DFT results

MgZnSe2 (P-4m2, #115), Ti interstitial, ordered phase of the alloy; hybrid DFT (HSE06) (remark: a lower state may be missing; less sure for a partly filled d or f shell; a charge may not be stable; the host's gap may be too narrow; this method missed its lab check); transition level (+3/+4) above Ev: 0.03 eV; transition level (+3/+4) below Ec: 2.91 eV; triple donor level (+2/+3) above Ev: 0.29 eV; triple donor level (+2/+3) below Ec: 2.65 eV
As at the Σ17 (530)[001] symmetric tilt grain boundary in bcc Mo, most stable site, one solute atom per 0.87 nm²; DFT (r2SCAN); nearest Mo neighbor distance of the As solute: 2.45 angstrom; net Bader charge of the As solute: -0.90 e; atomic volume of the As solute (Voronoi): 15.9 Å^3
bilayer of ZrSSe (Se-Zr-S from the bottom) on SnSe2 in AbC BaC stacking, registry given bottom first, anions in caps, strained to a shared lattice constant a; rev-vdW-DF2 with spin-orbit coupling (remark: not checked against measurements); VBM at Γ relative to the vacuum level above: -5.927 eV; layer 1 character of the valence-band maximum (bottom layer = 1): 75 %; layer 2 character of the valence-band maximum (bottom layer = 1): 25 %; M-valley conduction band edge Ec relative to the vacuum level on the upper side: -5.410 eV; share of the CBM partial charge density in layer 1 from the bottom: 98 %; share of the CBM partial charge density in layer 2 from the bottom: 2 %
aluminum nitride, substitutional P impurity at the Al site, spin state with total moment 1 μB for defect charge -3 and 0 μB for defect charge -4; DD-r²SCAN + one-dimensional multiphonon theory with HSE06 coupling (remark: one charge is never the lowest (negative U); an unsure charge correction; the repulsion is overstated; such values missed their lab check badly, and real capture can be far faster); direct MPE electron capture cross section at 300 K (initial charge -3): 1.6e-23 cm²
interstitial H in amorphous Ga-Sn-Zn oxide (Ga:Sn:Zn = 1:2:4), charge -1, with H bonded to Zn at 1.70 Å, Sn at 1.79 Å, and 2.38 Å from the nearest O; DFT (r2SCAN) (remark: a learned potential made the glass; this method's wavenumbers just missed their lab check); top harmonic frequency among the H vibrations: 1839 cm⁻¹; QB(H): -0.45 e
dinickel silicide (Pnma, #62), diffusion of interstitial S, direction of maximum diffusivity [010], in S2 at 1 bar, extrapolated from infinite dilution, compound phases not considered; r²SCAN + harmonic transition-state theory (remark: not checked against measurements; the small cell strains the interstitial, raising its energy; the small cell strains the saddle, raising its energy; an unconverged hop may be higher); log10 permeability in atoms/(m·s) at 100 °C: -37.8; log10 permeability in atoms/(m·s) at 400 °C: -13.5; log10 permeability in atoms/(m·s) at 800 °C: -2.1
HZO (Pc, #7), pair made of a substitutional Y impurity at the Zr site and a H interstitial, net spin moment: 1 μB for charge -1, 0 μB for charge -2, metastable defect configuration for charge -1; hybrid DFT (HSE06) (remark: one charge is never the lowest (negative U); from an extrapolated curve; such barriers missed their lab check, and real ones can be far lower); classical electron capture barrier at charge -1 from the configuration coordinate diagram: 0.04 eV
amorphous In-Ga-O with In:Ga = 1:2, O atom (of a hydroxyl; neighbours Ga at 1.90 Å (which has 4 O), Ga at 1.94 Å (4 O); H at 0.979 Å; 0.98 Å from the defect) at interstitial H (charge +1; as a hydroxyl; nearest metals Ga at 2.4 Å, Ga at 2.4 Å, Ga at 3.0 Å, Ga at 3.1 Å and In at 3.4 Å); DFT (r2SCAN) (remark: not checked against measurements; a learned potential made the glass; without the cell's charged background, about 0.2 eV higher per unit of positive charge; with the core hole its sign may differ); initial-state ΔBE(O 1s) vs. the O mean in the defect-free film: 1.65 eV; O 1s BE shift (initial state only, same atom, defective minus pristine): 2.47 eV
alpha-quartz SiO2 (P3221), Ge on Si's site next to interstitial Li, charge 0, spin 1/2, about C1 symmetry, nucleus: O with 1 Si at 1.60 Å and 1 Ge at 1.78 Å, 1.78 Å from the atom with the most spin; hybrid DFT (HSE06) (remark: this charge is never the stable one); ¹⁷O hyperfine coupling (Axx + Ayy + Azz)/3: -69.7 MHz; ¹⁷O dipolar hyperfine coupling T (A∥ = a_iso + 2T): -11.4 MHz; ¹⁷O NQCC: -5.75 MHz; quadrupolar asymmetry parameter ηQ: 0.44; site spin magnetisation (Voronoi-cell integration): 0.068 electrons; local s-channel spin population (PAW-sphere projection): 0.008 electrons
gas-phase formation of Si(CH2CH3)(OCH3)3 and Zn(C2H5)(CH3O) from Si(OCH3)4 and Zn(C2H5)2 via ligand exchange; PBE0-D3(BJ)//ωB97X-D3(BJ) (remark: not checked against measurements); 298 K activation enthalpy for the singlet channel measured from the separated-reactant asymptote: 70.4 kJ/mol
gallium(III) nitride, pair made of a substitutional Cd impurity at the Ga site and a substitutional Sn impurity at the Ga site, charge +1, spin 1/2, about Cs symmetry, nucleus: N with 3 Ga at 1.90 to 1.92 Å and 1 Cd at 2.13 Å, 3.57 Å from the atom with the most spin, mean of 2 alike; PBEsol on HSE06 geometries; ¹⁴N Fermi contact hyperfine constant: 1.18 MHz; ¹⁴N dipolar HFCC A_dip (A∥ = A_iso + 2A_dip): 2.68 MHz; CQ(¹⁴N): 0.68 MHz; site spin magnetisation (Voronoi-cell integration): 0.053 electrons
Ru2Al3 (I4/mmm), free-standing 1.86 nm thick (101) film, 31 atomic layers, both faces Al-terminated and cut 0.58 Å above the next Al layer, 300 K, current along [010]; DFT (r2SCAN) (remark: not checked against measurements); G_ball/W (ΔEF = -0.2 eV): 13.7 G₀/nm; G_ball/W (ΔEF = -0.1 eV): 13.9 G₀/nm; G_ball/W (ΔEF = +0.1 eV): 11.3 G₀/nm; G_ball/W (ΔEF = +0.2 eV): 9.85 G₀/nm
substitutional Nb on the Ti site in amorphous Ti47N33O20, site-averaged; PBEsol on r²SCAN geometries (remark: not checked against measurements; a learned potential made the glass); formation energy of the substitutional atom, bulk Nb and Ti references: 1.14 eV
gas-phase proton-transfer reaction SiCl4 + PH3 → PH2SiCl3 + HCl; transition-state theory with Eckart tunneling on ωB97M-V//ωB97X-D3(BJ) (remark: this method missed its lab check on rates); log10 of the bimolecular rate constant in cm³/(molecule·s) at 100 °C (high-pressure limit): -38.6; log10 of the bimolecular rate constant in cm³/(molecule·s) at 200 °C (high-pressure limit): -33.1; log10 of the bimolecular rate constant in cm³/(molecule·s) at 300 °C (high-pressure limit): -29.5; log10 of the bimolecular rate constant in cm³/(molecule·s) at 400 °C (high-pressure limit): -26.9
the reaction NH3* → NH2* + H* on Ru(0001) precovered with 2.9 PF3 per nm², 1.02 nm² cell; optB88-vdW//rev-vdW-DF2 (remark: the same calculation in rev-vdW-DF2 missed its lab check on clean surfaces' barriers); transition-state energy relative to the adsorbed reactant: 1.32 eV; reverse barrier referenced to the products adsorbed separately: 1.30 eV; TS energy shift, covered minus clean surface, gas-referenced: -0.16 eV
bare Co(0001), ordered monolayer of the sulfonic acid C10H5F17O3S (R-SO3H → RSO3* + ½ H2, R = 1H,1H,2H,2H-perfluorodecyl), 3.17 molecules per nm², 1 per cell; BEEF-vdW on rev-vdW-DF2 geometries (remark: not checked against measurements; uncertain by about 0.2 μB); ΔM_spin of the FM slab upon adsorption: 0.0 μB per molecule
a-In–Ga–Zn–O with cation ratio In:Ga:Zn = 1:2:1, Zn atom (bonded to 4 O; 3.88 Å from the defect) at interstitial H (charge +1; as a hydroxyl; nearest metals Zn at 2.2 Å, Zn at 2.6 Å, Ga at 2.7 Å, Ga at 2.8 Å and In at 2.9 Å); DFT (r2SCAN) (remark: such values missed their lab check; a learned potential made the glass); electric quadrupole interaction constant C_Q(⁶⁷Zn): 17.5 MHz; ηQ: 0.89
bare RuAl(110), ordered monolayer of the phosphonic acid C10H6F17O3P (R-PO(OH)2 → RPO3H* + ½ H2, R = 1H,1H,2H,2H-perfluorodecyl), 3.19 molecules per nm², 2 per cell; BEEF-vdW on rev-vdW-DF2 geometries (remark: this kind of calculation missed its lab check; r2SCAN+rVV10's magnetism here may be an artefact; such changes were mostly too negative); ΔWF upon coating: 0.02 eV
CdTe (space group F-43m) doped with 9.0×10²⁰ cm⁻³ I occupying 6.25% of the Te sublattice, periodically repeated neutral impurity, at the pure host's r2SCAN+rVV10 lattice constants, SOC not included; HSE06 on r²SCAN geometries (remark: this method missed its lab check; the sampled k-points may miss some valleys); Fermi level relative to the valence band maximum: 2.719 eV; blue shift of the absorption edge: 1.314 eV; electron optical effective mass: 0.361 m_e; unscreened plasma frequency: 1.86 eV
AsGaIn≡As• defect near the interface of Al2O3 on As-ended In0.5Ga0.5As(001), 1.4 Å into the In0.5Ga0.5As from interface 2, the lower As-terminated (001) face of In0.5Ga0.5As against Al2O3, total charge 0, reaction: As-H + HCl → As-Cl + H2; r²SCAN+rVV10 (remark: one path at one site in one model; not checked against measurements); ΔE_rxn (separated reactants → separated products): -0.07 eV
GaF3(01-12) carrying one additional GaF3 formula unit, reaction Ga(NMe2)2* + F* + HNMe2(g) → Ga(NMe2)3* + HF(g) at the added Ga atom (originally bonded to 6 F), cell area 2.01 nm²; RPBE//r²SCAN+rVV10 (remark: not checked against measurements; a state may be metastable); ΔE_uptake of the ligand: 1.21 eV
amorphous In-Ga oxide (In:Ga = 2:1), H atom (neighbours Ga at 1.61 Å (which has 3 O), In at 2.07 Å (4 O); nearest O at 2.46 and 2.53 Å) at an O vacancy holding one H (charge 0; as H on metal; the missing O was bonded to 2 In and 2 Ga; nearest metals In at 1.8 Å, Ga at 2.1 Å, In at 2.5 Å, Ga at 2.9 Å and In at 3.0 Å); LAK on r²SCAN geometries (remark: a learned potential made the glass; it may ionize in a larger cell; this form is never the stable one in HSE06); l = 0 component of the spin population in the atom's PAW augmentation sphere: 0.024 electrons
amorphous Ga-Zn oxide (Ga:Zn = 1:1), Zn atom (neighbours O at 1.89, 1.95, 1.99 and 2.06 Å; nearest metal Ga at 2.82 Å), defect-free, quenched sample 8; r²SCAN ΔSCF (remark: not checked against measurements; a learned potential made the glass); core-electron binding energy shift ΔCEBE of Zn 2p from the Zn mean in the defect-free film: 0.04 eV
gas-phase ligand exchange Sc(Me-amd)3 + BH3 → ScH(Me-amd)2 + BH2N(C(CH3)(NCH3))(CH3), Me-amd: N,N'-dimethylacetamidinate; ωB97M-V//ωB97X-D3(BJ) (remark: not checked against measurements); H(products) − H(reactants) at 298 K: 46.7 kJ/mol; ΔGr at 1 bar and 100 °C: 32.0 kJ/mol; ΔGr at 1 bar and 200 °C: 27.5 kJ/mol; ΔGr at 1 bar and 300 °C: 22.9 kJ/mol; ΔGr at 1 bar and 400 °C: 18.2 kJ/mol
monoclinic hafnium dioxide (P21/c, #14), pair made of a substitutional S impurity at the O site and a substitutional Ti impurity at the Hf site, charge -1, spin 1/2, on the O site with 3 Hf at a mean 2.08 Å, about C1 symmetry, nucleus: Hf with 7 O at 2.04 to 2.25 Å, 3.24 Å from the atom with the most spin; PBEsol on HSE06 geometries; site spin magnetisation (Voronoi-cell integration): 0.011 electrons
bare Si(100), with buckled dimers (p(2×2)), one impact of a neutral 50 eV Ar atom, incident along the normal, on a line that passes 1.31 Å from Si 0.7 Å below the top and 0.90 Å from Si 1.4 Å below the top, slab at 0 K, depths below the host's highest atom, negative above it; r²SCAN molecular dynamics (remark: one trajectory, not a mean); lattice kinetic energy of the slab at time 24.4 fs: 14.34 eV; lattice kinetic energy of the slab at time 33.5 fs: 36.45 eV; lattice kinetic energy of the slab at time 91.1 fs: 17.55 eV; lattice kinetic energy of the slab at time 193.7 fs: 12.49 eV; lattice kinetic energy of the slab at time 244.7 fs: 11.38 eV; lattice kinetic energy of the slab at time 307.7 fs: 10.31 eV
dissociation of adsorbed cyclo[C(CH3)N(CH3)SiHN(CH3)] into cyclo[C(CH3)N(CH3)SiN(CH3)]* and H* on Ni(111); r²SCAN+rVV10//rev-vdW-DF2 (remark: the same calculation in rev-vdW-DF2 missed its lab check; the barrier may be far too high, as the top wasn't joined to the reactant; no saddle, as the path falls straight to the products); peak energy of the proposed reaction pathway with respect to the adsorbed reactant: 0.30 eV
wurtzite AlN with Zr on 6.25% of the cation sites and compensating vacancies on 2.08% of the cation sites, (0001) film at +1% biaxial strain, one quasi-random Al44Zr3N48 cell, lowest unconstrained path found for polarization reversal in 48 formula units; HSE06 on r²SCAN+rVV10 geometries (remark: not checked against measurements); barrier height for polarization switching: 73.0 meV per formula unit
amorphous InGaZnO4 with 6.9 OH per nm², band of the C-C stretch of CH3 bonded to C (mixed with the rock of CH3 bonded to C; the 2nd highest in wavenumber of 3 such; one mode per cell) at the reacting site before the step O-H* + O-SiH2(NHtBu)* → (O)2SiH2* + tBuNH2 (earlier: SiH2(NHtBu)2 binds at O-H and loses NHtBu as tBuNH2), 1.2 nm² cell; DFT-PBEsol (remark: not checked against measurements; one small patch, and a learned potential made the glass); IIR per cell (E ⊥ surface): 2.4 km/mol
zinc-blende silicon carbide, substitutional vanadium impurity at the Si site, ground-state configuration in each charge state; DFT (r2SCAN) (remark: one charge would lose its carrier to a band; not checked against measurements); acceptor level (−1/0) above Ev: 1.83 eV; pressure dependence of the (0/-1) level above EV, d(ET − EV)/dP: 14 meV/GPa; pressure coefficient of the energy separation from the (0/-1) level up to the CBM: -16 meV/GPa
Al0.25Ga0.75N/Si3N4 heterostructure formed on the polar surfaces of Al0.25Ga0.75N, Ga atom (bonded to 3 N at 1.89 Å; 4.4 Å from the defect's centre; 1.0 Å into the Al0.25Ga0.75N from the interface at the metal face (0001) of Al0.25Ga0.75N) at interstitial H (charge +1; 1.8 Å into the amorphous Si3N4 from the interface at the metal face (0001) of Al0.25Ga0.75N) in a stack; PBEsol ΔSCF on HSE06 geometries (remark: atoms' shifts narrowly missed their lab check; one small model of the interface; includes a wider rearrangement of the stack; a bond of the stack has broken); Ga 2p core-level shift relative to the same atom in the defect-free structure: 1.12 eV; initial-state Ga 2p binding energy shift relative to the same atom in the defect-free structure: 1.11 eV; ΔEB^final(Ga 2p), screening term only, vs. the same atom without the defect: 0.01 eV
Ni(CH2CHCH2)2(ads) → Ni(CH2CHCH2)(CH2CCH2)(ads) + H(ads) on Si-terminated NiSi2(111), CH2CHCH2-precovered at 5.2 nm⁻², A = 1.15 nm²; rev-vdW-DF2 (remark: this method missed its lab check on clean surfaces' barriers; the surface itself rearranges; it may split as it lands; the layer has a lower arrangement that the search missed; the search may have missed a lower arrangement of the layer); transition-state energy relative to the adsorbed reactant: 2.55 eV